Nb4VC5 (niobium vanadium carbide) in C2/m, no. 12, Si replacing C (next to 4 Nb and 2 V), site fraction 1/15; r2SCAN (remark: doubtful: the result may have an error that comes from the set-up or the analysis); mean dopant-site bond length (CN = 6): 2.444 angstrom
Nb-Ru compound Nb3Ru in Fm-3m, no. 225, Ti replacing Nb (next to 8 Nb), site fraction 1/24; r2SCAN; a: 6.425 angstrom; mean dopant-site bond length (CN = 8): 2.792 angstrom; relative change in volume per atom: -0.289 %
Ag-Al compound AgAl6 in R-3m, no. 166, Li replacing Ag, site fraction 1/4; r2SCAN; substitution energy: -0.4 eV
BaSc4Al5 in P4/mmm; PET-MAD-S 1.6 (machine-learned potential) (remark: without LO-TO splitting); highest Γ-point phonon frequency: 285 cm^-1